DFT results

We ran r²SCAN on rhombohedral Li2O6RuSb [R-3] and found that its density is 5.04 g/cm³, its energy above competing phases is 23 meV/atom and its cohesive energy is 4.52 eV/atom.

We ran GGA-PBE on Ca2As [Pnma] and found that its density is 3.15 g/cm³, its energy above competing phases is 123 meV/atom, its cohesive energy is 3.13 eV/atom and its states at Fermi level is 0.34 per eV per atom.

When orthorhombic ordered HfI0.5Br1.5 [Pmn2_1] is calculated with r2SCAN+rVV10, the density is 7.45 g/cm³, the energy above competing phases is 82 meV/atom and the cohesive energy is 4.38 eV/atom.

We ran GGA-PBEsol on Ba2CoSbO6 [C2/c] and found that its density is 7.00 g/cm³ and its states at Fermi level is 0.51 per eV per atom.

When hexagonal Al3Hf3Ni2Os [P-62m] (no spin) is calculated with r²SCAN, the density is 10.67 g/cm³, the cohesive energy is 5.91 eV/atom and the states at Fermi level is 0.52 per eV per atom.

When ZnAl2O4 spinel [Fd-3m] is calculated with GGA-PBE, the density is 4.46 g/cm³, the energy above competing phases is -63 meV/atom and the cohesive energy is 5.52 eV/atom. When it is measured, the density is 4.607 g/cm³ (gahnite).

We ran r²SCAN on Ti2Ta5B4N5 [P-6m2] and found that its density is 11.78 g/cm³, its energy above competing phases is 144 meV/atom, its cohesive energy is 7.30 eV/atom and its states at Fermi level is 0.37 per eV per atom.

We ran r²SCAN on tetragonal CuHf3MgOs2 [I4mm] and found that its density is 13.30 g/cm³, its energy above competing phases is 87 meV/atom, its cohesive energy is 6.26 eV/atom and its states at Fermi level is 0.53 per eV per atom.

When Ga2O3 [Pbcn] is calculated with r²SCAN, the density is 6.63 g/cm³, the energy above competing phases is 77 meV/atom and the cohesive energy is 4.85 eV/atom. Measurements on Ga2O3 (C2/m) find a cohesive energy of 4.94 eV per atom (heats of formation). Measurements on Ga2O3 (α (corundum), R-3c) find a density of 6.4762 g/cm³ (297 K, X-ray density).

We ran GGA-PBE on rhombohedral ordered TiCo2Sn0.5Si0.5 [R-3m] and found that its density is 7.63 g/cm³, its energy above competing phases is 16 meV/atom, its cohesive energy is 5.30 eV/atom and its states at Fermi level is 0.27 per eV per atom.

We ran GGA-PBE on rhombohedral CrO2Rb [R-3m] and found that its density is 5.31 g/cm³, its energy above competing phases is 153 meV/atom and its cohesive energy is 4.42 eV/atom.

We ran r2SCAN+U on orthorhombic Mn2O3Rb [C222_1] and found that its density is 4.21 g/cm³.

When hexagonal FeO9V3 [P6_3/m] is calculated with r2SCAN+U, the density is 2.44 g/cm³ and the energy above competing phases is 32 meV/atom.

When rhombohedral Hg2O6WZn [R-3] is calculated with r²SCAN, the density is 10.34 g/cm³, the energy above competing phases is 101 meV/atom and the cohesive energy is 4.09 eV/atom.

When orthorhombic CdFe2LaO6 [Pmc2_1] is calculated with r2SCAN+U, the density is 6.65 g/cm³, the energy above competing phases is 42 meV/atom and the states at Fermi level is 0.14 per eV per atom.

When trigonal LiNOTh [P3m1] is calculated with r²SCAN, the density is 7.12 g/cm³ and the cohesive energy is 6.01 eV/atom.

We ran r2SCAN+rVV10 on monoclinic F4FeNa2 [Cm] and found that its density is 3.21 g/cm³, its energy above competing phases is 73 meV/atom and its cohesive energy is 4.23 eV/atom.

We ran r²SCAN on hexagonal Ga6KSr2 [P6/mmm] and found that its density is 4.39 g/cm³, its energy above competing phases is 56 meV/atom, its cohesive energy is 2.81 eV/atom and its states at Fermi level is 0.40 per eV per atom.

When Re2B3 [P63/mmc] is calculated with GGA-PBE, the density is 13.76 g/cm³, the energy above competing phases is 13 meV/atom, the cohesive energy is 7.27 eV/atom and the states at Fermi level is 0.32 per eV per atom.

We ran r²SCAN on tetragonal CaH7Zr2 [I4_1md] and found that its density is 3.86 g/cm³, its energy above competing phases is 65 meV/atom, its cohesive energy is 3.50 eV/atom and its states at Fermi level is 0.24 per eV per atom.

We ran r2SCAN+rVV10 on triclinic Cu5I13Ti2 [P1] and found that its density is 5.48 g/cm³ and its cohesive energy is 2.95 eV/atom.

When monoclinic AgAu2O4Rh [C2/m] is calculated with GGA-PBEsol, the density is 10.04 g/cm³ and the states at Fermi level is 0.59 per eV per atom.

When tetragonal BiO3Sr [I4/m] is calculated with r2SCAN+rVV10, the density is 7.42 g/cm³, the energy above competing phases is 44 meV/atom and the cohesive energy is 4.63 eV/atom.

We ran r²SCAN on C14 Ni3SiTa2 and found that its density is 12.21 g/cm³, its cohesive energy is 6.26 eV/atom and its states at Fermi level is 0.58 per eV per atom.